Computed values

(-111)-oriented monoclinic ZrO2 after surface hydroxylation (4.5 × 10¹⁴ OH/cm² in bridging sites), surface O atom (bonded to H and 2 Zr; donating an H bond to Cl; 0.2 Å below the adsorbate-free surface's top heavy atom) beside the adsorbed product of the step O-H* + TaCl5 → O-TaCl4* + HCl, adsorbate coverage of 0.75 per nm² | r²SCAN+rVV10 (remark: the product may have lower forms) | interatomic distance between bonded O and H atoms: 0.96 Å | shortest O-Zr bond distance: 2.17 Å | largest bond length d(O–Zr): 2.42 Å | H-bond distance between its own H and the accepting Cl atom: 2.54 Å
Si3H8 on Ni/Si-terminated NiSi(111) with 1.9 dmap nm⁻² preadsorbed, 1.54 nm² cell, dmap: 1-dimethylamino-2-propoxide | rev-vdW-DF2 (remark: this method missed its lab check on clean surfaces; an adsorbed state may be short-lived; it may split as it lands; the layer has a lower arrangement that the search missed; the clean surface's cell may differ in width) | change in adsorption energy relative to the clean surface (positive = weaker binding): -0.03 eV
CoSi (P213), diffusion of interstitial B | RPBE + harmonic transition-state theory on rescaled r²SCAN geometries and vibrations (remark: not checked against measurements; most of the impurity would be trapped at vacancies, so a measured diffusivity would be lower) | common logarithm of the diffusion constant in m² s⁻¹ at 100 °C: -24.9 | common logarithm of the diffusion constant in m² s⁻¹ at 400 °C: -16.4 | common logarithm of the diffusion constant in m² s⁻¹ at 800 °C: -12.4 | Arrhenius activation energy Ea of diffusion at 400 °C: 1.43 eV | log₁₀[D₀/(m² s⁻¹)] at 400 °C: -5.7
clean Rh(111) single-crystal surface, ordered monolayer of the thiol C11H24S (R-SH → RS* + ½ H2, R = undecyl), grafting density 4.02 molecules/nm², 1 per simulation cell | rev-vdW-DF2 (remark: this kind of calculation missed its lab check; such changes were mostly too negative) | work function shift relative to the uncoated surface: -1.60 eV
free-standing single layer of 1T-HfS2 with one adsorbed silicon atom | r²SCAN+rVV10 | equilibrium charge state at midgap: 2 e
thermal MoSi2 ALD cycle Mo(C6H6)2/purge/SiH3CH3/purge on Si-terminated hex-MoSi2(10-11), doses: 10 Pa for 2 s then 100 Pa for 10 s, with 5 s purges | a mean-field microkinetic model on optB88-vdW//rev-vdW-DF2 (worse than guessing on published processes) (remark: this model missed its lab check; the model has no sink for the precursor's carbon, so any that stays limits growth; no growth of MoSi2, with solid C favoured; that may be false, as this functional puts deposition too far uphill; not yet steady) | net Mo GPC at 300 °C: 0.011 atoms/nm² | net Si GPC at 300 °C: 0.022 atoms/nm²
clean (10-10)-oriented GaN surface, C atom (bonded to H, N and 2 C; one of 2 alike) of intact adsorbed SiH3(NiPr2), adsorbate coverage of 1.01 per nm² | r²SCAN ΔSCF on r²SCAN+rVV10 geometries (remark: not checked against measurements; at best metastable, as a reacted form is lower) | core-level C 1s binding-energy shift (relative to C bonded to H, N and 2 C in gaseous SiH3(NiPr2)): -0.02 eV | initial-state part of the C 1s shift (relative to C bonded to H, N and 2 C in gaseous SiH3(NiPr2)): 1.30 eV | final-state (screening) part of the C 1s shift (relative to C bonded to H, N and 2 C in gaseous SiH3(NiPr2)): -1.32 eV
first intermediate in the aqueous cleavage of the Si-O bond of Si(NH2)3-OSiH3 (a cluster model of silicon oxynitride) by H3PO4 with H3O⁺, 3 further explicit waters, etchant at 1 mol/L, its parts already together, associative path; at this point: adduct | B3LYP-D4/C-PCM | internuclear distance of the scissile Si–O bond to the leaving group: 1.637 Å
amorphous gallium zinc oxide with an atomic Ga:Zn ratio of 1:2, O atom (bonded to 4 Zn; 3.84 Å from the defect) at an O vacancy with one H 3.8 Å away (charge -1; as H on metal; the missing O was bonded to 2 Ga and 1 Zn; the metals nearest to the vacant site are Zn at 1.7 Å, Ga at 1.8 Å, Zn at 2.1 Å, Zn at 2.4 Å and Zn at 2.8 Å) | LAK on r²SCAN geometries (remark: such values missed their lab check; a learned potential made the glass; metals trap two of the electrons, and in HSE06 such forms are almost never as stable as charge +1) | nuclear quadrupole coupling constant C_Q of ¹⁷O: -1.80 MHz
post-reaction complex of the gas-phase protolysis NbF5 + HBr → NbBrF4 + HF, spin multiplicity 1 | ωB97X-D3(BJ) | Nb-F internuclear distance for the bond broken in going from reactants to products: 2.39 Å | Nb-F Mayer bond order (bond broken by the reaction): 0.24 | H-Br internuclear distance for the bond broken in going from reactants to products: 2.48 Å | H-Br Mayer bond order (bond broken by the reaction): 0.05 | r(Nb–Br) for the bond made in the reaction: 2.51 Å | MBO(Nb–Br) for the bond formed during the reaction: 0.96
product adduct in the gas-phase ligand-exchange reaction of Rh(CH2CHCH2)3 with TiCl4 to give Rh(CH2CHCH2)2Cl and Ti(CH2CHCH2)Cl3, spin multiplicity 1 | ωB97M-V//ωB97X-D3(BJ) (remark: not checked against measurements) | relative enthalpy ΔH at 298 K (isolated reactants taken as zero): -37.2 kJ mol⁻¹
zinc-blende GaP (F-43m), (O_P + Cd_Ga) complex, charge 0, atom: O with 3 Ga at 2.06 Å and 1 Cd at 2.59 Å, part of the defect | HSE06 ΔSCF on r²SCAN geometries (remark: such values missed their lab check; one k-point can split like atoms by about 0.3 eV) | O 1s core-level binding energy shift relative to substitutional O on the P site in charge state +1: -0.12 eV
InAl3As4 (P-43m), Na on Al's site, an ordered alloy | DD-RSH-CAM (remark: this charge state isn't settled) | nearest-neighbour Na–Al distance, charge state +4: 2.70 Å | off-centre displacement of the Na atom at charge +4: 2.51 Å | nearest-neighbour Na–As distance, charge state +1: 2.79 Å | off-centre displacement of the Na atom at charge +1: 0.08 Å
the reaction Ti(cyclo[CCHCHCHCH])* → Ti* + cyclo[CCHCHCHCH]* on Si/Ti-terminated Ti5Si3(0001) | rev-vdW-DF2 (remark: the saddle has no imaginary mode on a rigid slab) | stretched Ti-C bond length in the TS geometry (bond breaking): 3.96 Å | zero-point energy contribution to the forward activation barrier: -0.02 eV
clean Cu(111) single-crystal surface, ordered monolayer of the carboxylic acid C8H8O2 (R-COOH → RCOO* + ½ H2, R = benzyl), grafting density 4.55 molecules/nm², 2 per simulation cell | r²SCAN+rVV10 on rev-vdW-DF2 geometries (remark: not checked against measurements) | ΔE_rxn per molecule (vs uncoated surface + gas, negative if favourable): -1.27 eV | work function of the unfunctionalized surface: 4.96 eV
Pt_1 on clean InAs(110) | r²SCAN+rVV10 (remark: the adatom is metastable, as it's lower once it enters or rearranges the surface) | adatom–As bond length (shortest) at the most stable site: 2.56 Å | adsorption height at the most stable site, measured from the clean surface's topmost atom: -0.16 Å | Bader charge at the most stable site: -0.58 e | absolute Hirshfeld spin moment of the adatom at its most stable site: 0.00 Bohr magnetons